{"formula": "NbThN3", "sg": "R3c", "xc": "r2SCAN", "volume [Å³ per atom]": 13}